First-principles data

Within r2SCAN with semicore states, an O atom (bonded to 3 In and 1 Zn at 2.06 to 2.29 Å) in amorphous InGaZnO4 (cooled at 3 K/ps) (defect-free, quenched sample 8) (remark: such values missed their lab check; a learned potential made the glass) is found to have a ¹⁷O quadrupolar coupling constant C_Q of 4.90 MHz.